Simulation summary

| Formula | Space group | Case | Functional | Result |
|---|---|---|---|---|
| Ta$_2$NbTe$_4$ | Pm | - | LDA | density of states within about 0.4 eV of the Fermi level 0.459 states/eV per atom |
| LiIn2Te3I | Cm | - | PET-OMAD-S (machine-learned potential) | bulk modulus 16 GPa |
| TlSrF3 | Pm-3m | on the lattice of TlYbF3 | HSE06+BSE | reflectance at 589 nm 9.442 %; refractive index at 589 nm 1.887 |
| TiVMo$_2$O$_6$ | R3 | ε_[0001] = -1%, uniaxial | PBEsol+DMFT | largest lasting moment of a d shell in the paramagnet 1.534 μB; largest instantaneous moment of a d shell 2.126 μB |